{"formula": "CH4 adsorbed on Ge(111), with one H on each top Ge atom", "case": "coverage 0.80 per nm², intact", "xc": "r2SCAN+rVV10", "shortest nonbonded distance from adsorbate H to surface H [Å]": 2.61, "largest change in C-H bond length on adsorption [Å]": 0.001}